Computed values

- MgGePAs (space group I212121), on the lattice of MgSnPAs: hybrid DFT (HSE06) theoretical direct band gap 1.309 eV